Compound, Space group, Case, Theory, "Near-Fermi-level density of states (DOS, window half-width ≈ 0.2 eV) [states/eV per atom]"
TiZn3Zr2 (101) surface, P4/mmm, t_film = 6.1 Å, HISS, 0.879
In5Ni2Zr (100) surface, I4/mmm, t_film = 8.6 Å, DFT (r2SCAN), 0.605
AgHf6Sb2, -, "thin (10-10)-oriented layer, slab thickness of about 13 Å, indexed in the ordered cell, Hf atoms nearest the surface replaced with Zr", HSEsol, 0.643
W3GeSi5, I4mm, "(110) surface, 4.6 Å film", optB88-vdW, 0.756